Simulation summary

formula; space group; case; method; remark; result
bare NiO(100) surface; -; top Ni atom (originally bonded to 5 O) carrying 2 acac (the surface has 2 H on its O atoms), 1.38 nm² cell; r²SCAN+rVV10; crowded by its periodic images; "q_Bader(Ni) 1.29 e; sum of the Bader charges of the ligands -1.44 e; displacement of the Ni atom away from the surface 1.22 Å; shortest Ni-surface bond distance, d_min 1.94 Å; number of bonds anchoring the nickel atom to the surface that remain 2"
diamond-cubic Ge; #227; Ni at an interstitial site (Ni_i); DFT-r2SCAN; -; Bader charge of the Ni atom in charge state 0 -0.07 e
3C-SiC; -; Ni at the C position (Ni_C); DFT-r2SCAN; this charge state isn't settled; "Bader charge of the Ni atom in charge state +2 -0.80 e; Bader charge of the Ni atom in charge state 0 -1.82 e"
(10-14) NiCl2; -; top Ni atom (originally bonded to 5 Cl) carrying 1 NH2 (the surface has 1 Cl fewer), 1.44 nm² cell; r²SCAN+rVV10; -; "q_Bader(Ni) 1.12 e; sum of the Bader charges of the ligands -0.44 e; displacement of the Ni atom away from the surface -0.02 Å; shortest Ni-surface bond distance, d_min 2.33 Å; number of bonds anchoring the nickel atom to the surface that remain 4"
cubic TiSrO3; -; Ni at an interstitial site (Ni_i); DFT-r2SCAN; -; "Bader charge of the Ni atom in charge state +4 1.20 e; Bader charge of the Ni atom in charge state +3 1.16 e; Bader charge of the Ni atom in charge state +2 0.94 e"